According to AM05, the (010) monoclinic Cs2Ge3Te5 surface [C2/m] (thickness t = 6.5 Å) has a computed bandgap energy of 0.00 eV.
According to HSE06, the (100) tetragonal FeSb2O6 surface [P42/mnm] (thickness t = 9.4 Å) has a net magnetization of 0.45 μB per atom.
According to HSE06, hexagonal Zr3In [P63/mmc] (remark: doubtful: it includes the strain energy of another functional's geometry) has a ΔE_f of -0.26 eV/atom.
At the HSE06 level, tetragonal CaRuCoSi2 [I-4m2] shows a density of states within about 0.2 eV of the Fermi energy of 0.401 states/eV per atom.
According to PBEsol, Ca2InGaPN [Imm2] has a density of states within about 0.4 eV of the Fermi energy of 0.202 states/eV per atom and a mixing enthalpy with respect to P4mm Ca2InGaN2 and P4mm Ca2InGaP2 of 89.88 meV/atom.
At the SOGGA level, trigonal Ta2Nb2CN3 [P-3m1] shows a ΔE_f of -1.02 eV/atom.
At the PBEsol level, a neutral missing Sn atom (VSn) in triclinic Ba2GaSnAs [P-1] (supercell size: 30 atoms, reference: pure elements) shows a defect formation energy of 1.79 eV.
At the r2SCAN+SOC level, a neutral missing Ga atom (VGa) in hexagonal Ti2Pd2InGa [P-6m2] (36-site supercell) shows a density of states within about 0.4 eV of the Fermi energy of 0.706 states/eV per atom.